Q: What does PBE0-D3(BJ)/SMD//B3LYP-D4 give for the Si-C bond-breaking step in wet etching of low-k SiCOH (modeled by the Si(OH)3-CH3 cluster) by aqueous HF2⁻ (2 further explicit waters, etchant at 1 mol/L, associative path) (remark: this method missed its lab check)?
A: The ΔG of the reactant complex vs. separated reactants (25 °C) is 2.7 kJ/mol, the activation free energy from the separated reactants to the first transition state (Si–F bond formation) at 25 °C is 59.7 kJ/mol, the ΔG of the adduct intermediate with respect to the separate reactants at 25 °C is 46.6 kJ/mol, the free energy of the second transition state (Si–C bond breaking and hydrogen transfer) relative to the isolated reactants at 25 °C is 154.0 kJ/mol and the free energy of the product complex with respect to the isolated reactants at 25 °C is -85.3 kJ/mol.

Task: estimate the r2SCAN meta-GGA result for a CuAlP2S6 monolayer with the CuInP2S6 prototype structure (in a form with no polar shift, on the polar form's lattice) (remark: not checked against measurements).
Answer: total energy minus that of the polar form 220.62 meV per 10-atom cell

Q: What does PBEsol ΔSCF on r2SCAN+rVV10 geometries give for an N atom (in a molecule with no bond to the surface; bonded to 2 C and Ti; accepting an H bond from N; one of 4 alike) of intact adsorbed Ti(NMe2)4 on β-Si3N4(0001) (6.0 NH2/nm², 6.0 NH/nm²) (coverage 0.67 per nm²) (remark: its lab check passed, but had no case like this)?
A: The N 1s binding energy (referenced to the vacuum level of the adsorbate-free surface, calibrated to one measured line) is 402.32 eV and the N 1s binding energy shift relative to the substrate peak is 1.77 eV.

Q: What does ωB97M-V/SMD//B3LYP-D4 give for the second intermediate in the aqueous cleavage of the Si-Si bond of Si(OH)F-Si on an edge of a ten-atom cage cut from silicon and capped with H, as on a (100) face (a cluster model of silicon) by water (helped by H3PO4) (3 further explicit waters, etchant at 1 mol/L, associative path; at this point: with the bond broken and a new group on the center)?
A: The IAO-derived charge of the silicon center is 1.60 e and the intrinsic atomic orbital (IAO) charge of the departing silicon is -0.41 e.

Task: estimate the r2SCAN meta-GGA result for an O atom (of a hydroxyl; neighbours Zn at 2.04 Å (which has 4 O), In at 2.16 Å (6 O), Zn at 2.20 Å (5 O); H at 0.974 Å; 0.97 Å from the defect) at interstitial H (charge +1; as a hydroxyl; nearest metals Zn at 2.4 Å, Zn at 2.5 Å, Zn at 2.5 Å, In at 2.6 Å and Zn at 2.6 Å) in amorphous In-Zn oxide (In:Zn = 1:2) (remark: such values missed their lab check; a learned potential made the glass).
Answer: oxygen-17 quadrupolar coupling C_Q -5.59 MHz and EFG asymmetry parameter η 0.31

Task: estimate the transition-state theory on HSE06-D3(BJ)//r2SCAN+rVV10 result for the reaction O-SiHCl2* + N2O → O-SiCl2(OH)* + N2 (oxidant's insertion; following O-H* + SiHCl3 → O-SiHCl2* + HCl; the grafted Si is bonded to one O of the surface) on (101) face of α-cristobalite (SiO2) bearing 4.9 single silanols (≡Si–OH) per square nanometre (1.63 nm² cell) (remark: not checked against measurements).
Answer: log10 of the first-order rate constant in s⁻¹ for barrier crossing from the adsorbed state at 300 °C -6.2 and log10 of the first-order rate constant in s⁻¹ for barrier crossing from the adsorbed state at 400 °C -3.4

Task: estimate the ωB97M-V/SMD//B3LYP-D4 result for the second transition state in the aqueous cleavage of the Ge-Ge bond of GeH(OH)2-GeH3 (a cluster model of germanium) by HF with H3O⁺ (3 further explicit waters, etchant at 1 mol/L, its parts already together, associative path; at this point: Ge-Ge breaks).
Answer: WBI of the Ge–Ge bond to the leaving group 0.11, IAO-derived charge of the germanium center 1.53 e and intrinsic atomic orbital (IAO) charge of the departing germanium -0.38 e

Q: What does PBEsol + Landauer transport give for Mn-for-Si substitution at the (111) twin boundary of MnP-structure NiSi (0.88 solute atoms per nm²) (remark: the same calculation in r2SCAN missed its lab check on pure metals' clean boundaries; the solute hardly binds there; the solute's site lies off the boundary plane; what a magnetic solute adds depends strongly on the functional; may not be converged)?
A: The AR_↑ is 3.04 fΩ m² and the specific resistance of the spin-down channel is 3.04 fΩ m².

Q: What does HSE06 hybrid DFT give for interstitial O near the interface of amorphous Al2O3 on amorphous In3GaZn2O8 (7.3 Å into the amorphous In3GaZn2O8 from interface 2, bonded to 1 In + 1 O + 1 Zn at charge +2, bonded to 2 In + 2 Zn at charge -2) (remark: one site in one model)?
A: The net spin polarization N↑ − N↓ in charge state 0 is 0.00 μ_B, the minimum bond length at the O atom (O–O bond), charge state 0 is 1.448 angstrom and the atomic charge of O in the intrinsic atomic orbital basis, charge state 0 is -0.55 e.

Task: estimate the HSE06 on r2SCAN geometries result for heavily tin-doped GaP (F-43m, 1.5×10²¹ dopant atoms/cm³ on 6.25% of the gallium sites) (periodic array of neutral dopants, at the undoped r2SCAN lattice, no spin-orbit coupling) (remark: this method missed its lab check; the sampled k-points may miss some valleys).
Answer: Fermi energy referenced to the VBM 2.480 eV, optical (conductivity) effective mass of electrons 0.411 m_0 and plasma energy Ep without background dielectric screening 2.27 eV

Task: estimate the PBE0-D3(BJ)/SMD//B3LYP-D4 result for the aqueous cleavage of the Si-N bond of Si(NH2)3-NH2 (a cluster model of silicon nitride) by acid hydrolysis with H3O⁺ (4 further explicit waters, etchant at 1 mol/L, associative path) (remark: this method missed its lab check).
Answer: ΔG of the reactant complex vs. separated reactants (25 °C) -36.1 kJ/mol, activation free energy from the separated reactants to the first transition state (Si–O bond formation) at 25 °C -13.0 kJ/mol, G(INT2, adduct) − G(separated reactants) at 25 °C -24.7 kJ/mol, Gibbs free energy change for forming the third intermediate (adduct) from the isolated reactants at 25 °C -95.1 kJ/mol, free energy of the adduct INT4 relative to the isolated reactants at 25 °C -96.9 kJ/mol and ΔG(TS4) vs. separated reactants (Si–N cleavage, 25 °C) -57.2 kJ/mol

Q: What does r2SCAN+rVV10 give for the reaction LaCl3* + NH3(g) → LaCl3(NH3)* at a top La atom (originally bonded to 6 O) on pristine hexagonal La2O3(0001) (1.20 nm² cell) (remark: not checked against measurements; a state may be metastable; the last uptake includes an O atom's return to its site)?
A: The energy of reaction for ligand uptake is -0.57 eV.